## Al7GaP3As5 in Pm, Ge-on-Al substitution (site 6 of 7), substituted fraction x = 1/14
DFT-r2SCAN results
calculated largest gap near E_F: 1.539 eV
calculated E_LUMO − E_HOMO: 0.000 eV

## TiZrHf2Se8 in C2/m, 2D sheet, 1-layer
DFT (LDA) results
remark: doubtful: it includes the strain energy of another functional's geometry
formation energy: -1.20 eV per atom

## Sn6InCu3Au2 in R-3, neutral Cu vacancy defect (next to 1 Au, 1 In and 6 Sn), 24-atom cell, chemical potentials of the pure elements
PET-OMat-S (machine-learned potential) results
formation enthalpy: 0.12 eV

## BaSi2 in P6/mmm, Cu substituting for Si, 1 in 24
PET-OMAD-S (machine-learned potential) results
substitutional energy: -0.70 eV

## SnAlO3 in P-31m
DFT-r2SCAN results
unit-cell edge length a: 4.969 angstrom
c-axis lattice parameter: 6.458 angstrom
ρ: 4.659 g cm⁻³
average nearest-neighbour interatomic distance: 1.912 angstrom
shortest interatomic distance: 1.897 angstrom

## Fe10Si in C2/m, (1 0 0) surface plane, t_film = 14.9 Å
DFT-r2SCAN results
surface energy per unit area: 2.70 J/m²

## BeMgGe2P3Sb in P1
r2SCAN+rVV10 results
formation energy: -0.21 eV per atom

## CuPdHf in P4/nmm, Ag-on-Pd substitution, substituted fraction x = 1/8
r2SCAN+rVV10 results
electronic density of states near the Fermi level (within about 0.4 eV): 0.297 states/eV per atom